Calculated properties

trigonal NbWSe<sub>2</sub>Te<sub>2</sub> (P3m1, trigonal) by rev-vdW-DF2 → stiffness matrix element C33 50.05 GPa, stiffness matrix element C44 7.82 GPa, Poisson's ratio (Voigt–Reuss–Hill average) 0.276
trigonal MgBe<sub>2</sub>As<sub>2</sub> (P-3m1, trigonal) by DFT-r2SCAN → stiffness matrix element C33 166.8 GPa, stiffness matrix element C44 34.25 GPa, Poisson's ratio (Voigt–Reuss–Hill average) 0.239, v<sub>L</sub> (polycrystal) 6.163 km/s, polycrystalline transverse sound velocity 3.611 km/s, Debye temperature (elastic) 474.1 K
Cu2Si (P-62m) by DFT-PBEsol → stiffness matrix element C33 216.6 GPa, stiffness matrix element C44 15.45 GPa, Poisson's ratio (Voigt–Reuss–Hill average) 0.393, v<sub>L</sub> (polycrystal) 5.302 km/s, polycrystalline transverse sound velocity 2.224 km/s, Debye temperature (elastic) 327.6 K
SrCa3Zn2 (P4mm) by DFT-HSE06 → stiffness matrix element C33 32.97 GPa, stiffness matrix element C44 18.11 GPa, Poisson's ratio (Voigt–Reuss–Hill average) 0.224, v<sub>L</sub> (polycrystal) 3.885 km/s, polycrystalline transverse sound velocity 2.317 km/s, Debye temperature (elastic) 238.3 K
tetragonal YZrPt (P4/nmm, tetragonal) by DFT-HSE06 → stiffness matrix element C33 174.2 GPa, stiffness matrix element C44 27.34 GPa, Poisson's ratio (Voigt–Reuss–Hill average) 0.341, v<sub>L</sub> (polycrystal) 4.150 km/s, polycrystalline transverse sound velocity 2.040 km/s, Debye temperature (elastic) 235.8 K
LaAl2Sb (P4/mmm) by DFT-PBEsol → stiffness matrix element C33 101.2 GPa, stiffness matrix element C44 42.47 GPa, Poisson's ratio (Voigt–Reuss–Hill average) 0.269, v<sub>L</sub> (polycrystal) 4.496 km/s, polycrystalline transverse sound velocity 2.528 km/s, Debye temperature (elastic) 293.5 K
tetragonal LiLuS<sub>2</sub> (I4<sub>1</sub>/amd, tetragonal) by DFT-PBEsol → stiffness matrix element C33 83.47 GPa, stiffness matrix element C44 36.50 GPa, Poisson's ratio (Voigt–Reuss–Hill average) 0.215, v<sub>L</sub> (polycrystal) 4.716 km/s, polycrystalline transverse sound velocity 2.841 km/s, Debye temperature (elastic) 352.0 K
Ag2 Ga1 Sc1 Se4 (I-4) by PBE0 → stiffness matrix element C33 65.66 GPa, stiffness matrix element C44 16.26 GPa, Poisson's ratio (Voigt–Reuss–Hill average) 0.385, v<sub>L</sub> (polycrystal) 3.696 km/s, polycrystalline transverse sound velocity 1.598 km/s, Debye temperature (elastic) 180.2 K
tetragonal IrPtCu (P4/nmm, tetragonal) by DFT-PBEsol → stiffness matrix element C33 313.1 GPa, stiffness matrix element C44 148.8 GPa, Poisson's ratio (Voigt–Reuss–Hill average) 0.290, v<sub>L</sub> (polycrystal) 4.839 km/s, polycrystalline transverse sound velocity 2.631 km/s, Debye temperature (elastic) 367.0 K
BeZn5S3Te3 (P3m1) by DFT-PBEsol → stiffness matrix element C33 130.9 GPa, stiffness matrix element C44 23.45 GPa, Poisson's ratio (Voigt–Reuss–Hill average) 0.295, v<sub>L</sub> (polycrystal) 4.499 km/s, polycrystalline transverse sound velocity 2.426 km/s, Debye temperature (elastic) 285.7 K
rhombohedral NiPbO<sub>3</sub> (R-3, rhombohedral) by HSEsol → stiffness matrix element C33 8.07 GPa, stiffness matrix element C44 7.44 GPa, Poisson's ratio (Voigt–Reuss–Hill average) 0.211, v<sub>L</sub> (polycrystal) 2.908 km/s, polycrystalline transverse sound velocity 1.761 km/s, Debye temperature (elastic) 235.3 K
tetragonal SrAuSn (P4/nmm, tetragonal) by DFT-PBEsol → stiffness matrix element C33 74.35 GPa, stiffness matrix element C44 14.50 GPa, direction-averaged Drude plasma frequency 3.956 eV, free-carrier plasma energy in the ab plane 4.638 eV, Drude plasma frequency for light polarized along c 1.979 eV, bulk resistivity × MFP, directional mean 17.78 10⁻¹⁶ Ω m²
La4In3Ga (R-3m) by DFT-PBEsol → stiffness matrix element C33 113.4 GPa, stiffness matrix element C44 20.38 GPa, Poisson's ratio (Voigt–Reuss–Hill average) 0.320, v<sub>L</sub> (polycrystal) 3.478 km/s, polycrystalline transverse sound velocity 1.790 km/s, Debye temperature (elastic) 195.3 K
tetragonal Y<sub>2</sub>AuO<sub>2</sub> (I4/mmm, tetragonal) by DFT-PBEsol → stiffness matrix element C33 145.5 GPa, stiffness matrix element C44 17.27 GPa, Poisson's ratio (Voigt–Reuss–Hill average) 0.334, v<sub>L</sub> (polycrystal) 4.242 km/s, polycrystalline transverse sound velocity 2.118 km/s, Debye temperature (elastic) 273.5 K
tetragonal CaZr<sub>2</sub>Pd<sub>2</sub> (I4/mmm, tetragonal) by DFT-PBEsol → stiffness matrix element C33 108.7 GPa, stiffness matrix element C44 25.33 GPa, direction-averaged Drude plasma frequency 2.894 eV, free-carrier plasma energy in the ab plane 2.950 eV, Drude plasma frequency for light polarized along c 2.778 eV, bulk resistivity × MFP, directional mean 24.03 10⁻¹⁶ Ω m²
tetragonal YPd<sub>5</sub>Sb (P4/mmm, tetragonal) by DFT-PBEsol → stiffness matrix element C33 197.6 GPa, stiffness matrix element C44 68.27 GPa, Poisson's ratio (Voigt–Reuss–Hill average) 0.345, v<sub>L</sub> (polycrystal) 4.603 km/s, polycrystalline transverse sound velocity 2.239 km/s, Debye temperature (elastic) 288.0 K